Calculated properties

hydroxylated α-Al2O3(0001) surface with 5.1 terminal and 5.1 bridging OH groups per nm², surface Al atom (bonded to 6 O; 3.3 Å below the surface's top heavy atom; one of 14 alike) | HSE06 ΔSCF on r2SCAN+rVV10 geometries (remark: its calibration, in a metal, may not carry over) | core-level Al 2p3/2 binding energy (from the vacuum level, calibrated to one measured line) 79.50 eV